formula  system  theory  remark  segregation energy from an interstitial site in bulk NiSi2 (negative if bound) [eV]
interstitial O at the Σ11 symmetric tilt grain boundary (113)[1-10] in NiSi2 with the fluorite (CaF2) structure  lowest-energy interstitial site, one solute atom per 0.72 nm²  r2SCAN meta-GGA  not checked against measurements  -1.76